Crystal; Symmetry; Theory; Result
LuZn₈Co₁₅S₃₂; #166; DFT (r2SCAN); "ρ 4.81 g/cm³; formation energy ΔE_cp relative to the most competing phases 30 meV/atom; atomization energy per atom 3.94 eV per atom"
LaNi₅(303̄1) surface; #191; DFT-LDA; surface energy γ 2.1 J/m2